Computed values

According to PBEsol on HSE06 geometries, the N–N complex (NO–NO) in monoclinic zirconium(IV) oxide (charge +3, spin 1/2, on the O site with 3 Zr at a mean 2.09 Å and the O site with 3 Zr at a mean 2.09 Å, about C1 symmetry, nucleus: Zr with 6 O at 2.04 to 2.26 Å and 1 N at 2.49 Å, 2.49 Å from the atom with the most spin) has a ⁹¹Zr quadrupole coupling constant CQ of -50.9 MHz and a site spin magnetisation (Voronoi-cell integration) of 0.026 electrons.
At the r2SCAN on HSE06 geometries level, the Y–P complex (YZr–PSi) in zirconium(IV) silicate (space group I4_1/amd, tetragonal) (charge +1, spin 1/2, about Cs symmetry, nucleus: Zr with 8 O at 2.06 to 2.28 Å, 2.28 Å from the atom with the most spin) shows a ⁹¹Zr quadrupole coupling constant CQ of -19.9 MHz and a site spin magnetisation (Voronoi-cell integration) of -0.009 electrons.
According to HSE06, the H–Y complex (H_i–Y_Zr) in ordered Hf0.5Zr0.5O2 (space group Pc, monoclinic) (polar orthorhombic phase, Hf and Zr in alternate (001) planes, charge -1, spin 1/2, about C1 symmetry, nucleus: Zr with 7 O at 2.05 to 2.25 Å, 3.53 Å from the atom with the most spin) (remark: not checked against measurements; this charge is never the stable one) has a ⁹¹Zr quadrupole coupling constant CQ of -22.5 MHz and a quadrupole asymmetry parameter of 0.41.